DFT results

At the transition-state theory on HSE06-D3(BJ)//r2SCAN+rVV10 level, the reaction O-H* + MoCl5 → O-MoCl4* + HCl at a full inhibitor layer of pivalic acid (bound by tBuCOOH + OH* → C5H9O2* + H2O; 2.8 per nm²), less one molecule per cell, on amorphous SiO2 with 4.1 OH/nm² (1.45 nm² surface unit cell, gas-phase pressure of 10 Pa) (remark: not checked against measurements; one patch of a glass that a learned potential made; the slab has a lower form; with estimated vibrations) shows a log10(net TOF / s⁻¹) at 250 °C, without competing reactions of -0.4, a log10(net TOF / s⁻¹) at 400 °C, without competing reactions of -0.4 and a log10(net TOF / s⁻¹) at 550 °C, without competing reactions of -0.4.
At the transition-state theory on rev-vdW-DF2//r2SCAN+rVV10 level, the reaction [CHO2]* + HfCl4 → Cl* + [CHO2]HfCl3* at a full inhibitor layer of HCOOH (bound by HCOOH → CHO2* + ½ H2; 7.6 per nm²), less one molecule per cell, on bare Ru(0001) (1.57 nm² cell, gas at 10 Pa) (remark: not checked against measurements; the product can fall back, so it assumes a further step that takes 1 s; with estimated vibrations) shows a log10(net TOF / s⁻¹) at 150 °C, without competing reactions of -3.4, a log10(net TOF / s⁻¹) at 250 °C, without competing reactions of -2.8 and a log10(net TOF / s⁻¹) at 350 °C, without competing reactions of -3.1.
According to transition-state theory on rev-vdW-DF2//r2SCAN+rVV10, the reaction N-H* + MoO2Cl2 → N-MoO2Cl* + HCl at a full inhibitor layer of acetylacetone (enol) (bound by Hacac + NH2* → C5H7O2* + NH3; 3.4 per nm²) on amorphous Si3N4 with 4.3×10¹⁴ cm⁻² NH2 and 4.3×10¹⁴ cm⁻² NH (1.16 nm² surface unit cell, gas-phase pressure of 10 Pa) (remark: not checked against measurements; from a constrained structure, not a true saddle; its edge-sharing tetrahedra may be unusually reactive; one patch of a glass that a learned potential made; the final products' energy is unknown; the slab has a lower form; with estimated vibrations) has a log10(net TOF / s⁻¹) at 250 °C, without competing reactions of -30.6, a log10(net TOF / s⁻¹) at 400 °C, without competing reactions of -23.9 and a log10(net TOF / s⁻¹) at 550 °C, without competing reactions of -19.5.
At the transition-state theory on optB88-vdW//r2SCAN+rVV10 level, the reaction Mo(CO)6 → Mo(CO)5* + CO at a full inhibitor layer of aniline (bound by aniline + OH* → C6H6N* + H2O; 4.5 per nm²) on amorphous Al2O3 with 7.2 OH per nm² (1.11 nm² cell, gas at 10 Pa) (remark: not checked against measurements; from a constrained structure, not a true saddle; one patch of a glass that a learned potential made; the final products' energy is unknown; the slab has a lower form; with estimated vibrations) shows a log10(net TOF / s⁻¹) at 150 °C, without competing reactions of -88.3, a log10(net TOF / s⁻¹) at 250 °C, without competing reactions of -71.5 and a log10(net TOF / s⁻¹) at 350 °C, without competing reactions of -60.1.
According to transition-state theory on HSE06-D3(BJ)//r2SCAN+rVV10, the reaction Hf(NMe2)4 → HfC8H24N4(H)* (in which the surface's O-H bond parts, with what it took from the surface in brackets; Hf(NMe2)4 = tetrakis(dimethylamido)hafnium) at a full inhibitor layer of pivalic acid (bound by tBuCOOH + OH* → C5H9O2* + H2O; 3.3 per nm²) on amorphous HfO2 with 6.7 OH per nm² (1.19 nm² cell, gas at 10 Pa) (remark: not checked against measurements; a product has no bond to the surface, and might desorb; an unconfirmed saddle; one patch of a glass that a learned potential made; the product can fall back, so it assumes a further step that takes 1 s; with estimated vibrations) has a log10(net TOF / s⁻¹) at 150 °C, without competing reactions of -30.2, a log10(net TOF / s⁻¹) at 250 °C, without competing reactions of -28.4 and a log10(net TOF / s⁻¹) at 350 °C, without competing reactions of -27.2.
According to transition-state theory on rev-vdW-DF2//r2SCAN+rVV10, the reaction MoCl5 → MoCl4* + Cl* at a full inhibitor layer of diethyl sulfide (bound by Et2S → C2H5S* + C2H5*; 2.7 per nm²) on W(110) (clean surface) (1.48 nm² surface unit cell, gas-phase pressure of 10 Pa) (remark: not checked against measurements; from a constrained structure, not a true saddle; the inhibitors move aside, over an unknown barrier; the product can fall back, so it assumes a further step that takes 1 s; with estimated vibrations) has a log10(net TOF / s⁻¹) at 250 °C, without competing reactions of -5.9, a log10(net TOF / s⁻¹) at 400 °C, without competing reactions of -4.4 and a log10(net TOF / s⁻¹) at 550 °C, without competing reactions of -3.4.